Calculated properties

The recoil ejection of Zn from the surface of initially bare wurtzite ZnO(10-10), then modified (O replaced by 2 Cl: 1.5 per nm²) (kick along the outward normal to the Zn atom, which has 2 Zn-O and 2 Zn-Cl bonds to the surface and lies 2.85 Å below the highest atom, 1.34 nm² cell at 0 K) was studied in r2SCAN molecular dynamics (remark: not checked against measurements), where its outward translational energy of desorbed ZnCl (estimated, 13.85 eV recoil) equals 2.73 eV. the second reaction intermediate of aqueous-phase cleavage of Ti(OH)F2-OTi(OH)3, a TiO2 cluster model, at the Ti-O bond by H2O2 with its O-O bond preserved (3 further explicit waters, etchant at 1 mol/L, a path on which the metal first binds the new group; at this point: with the bond whole and a new group other than water on the metal) was studied in B3LYP-D4/C-PCM, where its Ti–O_LG distance (LG: leaving group) equals 1.885 angstrom. Within HSE06 on r2SCAN geometries, β-phase Ga2O3 (C2/m) at a doping level of 3.2×10²¹ cm⁻³ (I substituting for 5.56% of the O atoms) (neutral dopants in periodic images, 3 Ga neighbours, 1 tetrahedral, cell of undoped host at r2SCAN, no SOC) (remark: not checked against measurements) is found to have a host-core-aligned shift of the conduction band minimum (CBM) with doping of -0.242 eV, an unfolded weight at the conduction band edge Ec of 84 % and an iodine character of the conduction band edge of 2.5 %. Within rev-vdW-DF2, the band of the bend of OH bonded to Si (mixed with the Si-O stretch of OH bonded to Si; motion of the slab's own bonds; the 3rd highest in wavenumber of 3 such; 3 modes per cell) at the reacting site after the step O-H* + RuCpEt(CO)2 → O-Ru(C5H5)(CO)2* + C2H6 on α-cristobalite SiO2(101) with 4.9 single silanols per nm² (1.6 nm² cell) (remark: not checked against measurements; the product may have lower forms) is found to have an infrared band strength per cell for out-of-plane polarisation of 25 km/mol. a near-interface Si dangling bond backed by three Si, Al2O3 on Si(001) (0.9 Å into the Si from interface 1, the upper (001) face of Si against Al2O3, total charge 0, reaction: Si-H + NH3 → Si-NH2 + H2) was studied in HISS (remark: one path at one site in one model; an end point may not be fully relaxed; more than one step, with one saddle converged; not checked against measurements), where its TS energy vs. isolated neutral passivated site + NH3(g) equals 1.91 eV. the reaction TaF5* → TaF4* + F* on Al-terminated Al3Ta(110) precovered with 17.2 H per nm² (1.4 nm² cell) was studied in r2SCAN+rVV10//rev-vdW-DF2 (remark: the same calculation in rev-vdW-DF2 missed its lab check on clean surfaces' barriers; the surface itself rearranges; the search may have missed a lower arrangement of the layer; may include a further rebuilding of the surface; any barrier to entering the layer is left out), where its transition-state energy relative to the gas-phase reactant equals -0.97 eV. thermal ALD of CoSi2 on Co/Si-terminated CoSi2(110) using CoCl2 and then SiH2Cl2 (doses: 10 Pa for 2 s then 100 Pa for 10 s, with 5 s purges) was studied in a mean-field microkinetic model on r2SCAN+rVV10//rev-vdW-DF2 (worse than guessing on published processes) (remark: this model missed its lab check; growth may be false or begin too cold, as the functionals may put it too far downhill; growth from the precursor alone may be false; some by-products' volatility is assumed; saturation is unsure, as dense layers rebuild the surface; self-limited growth, off the film's composition), where its net Co gain per ALD cycle at a substrate temperature of 100 °C equals 15 atoms/nm² and its net Si gain per ALD cycle at a substrate temperature of 100 °C equals 0.010 atoms/nm². Sn on Ge's site next to a vacancy of Si in zinc-blende SiGe (space group F-43m) (an ordered alloy, charge 0, spin 1, about C3v symmetry, nucleus: Sn with 3 Si at 2.69 to 2.70 Å, part of the defect, 3.12 Å from the atom with the most spin) was studied in DD-PBE0 on HSE06 geometries (remark: the ground state is unsure; probably depends on the cell's size), where its net spin within the atom's Voronoi cell equals 0.007 electrons.